crystal & symmetry & theory & remark & result \\
\hline
CsNaNb2O6 & Pm & LDA & doubtful & mean electron mass 0.47 m_e \\
K2TeO4 & I4/mmm & MACE-MPA-0 (machine-learned potential) & - & lowest optical phonon at the zone centre (negative if imaginary) 116.5 cm⁻¹ \\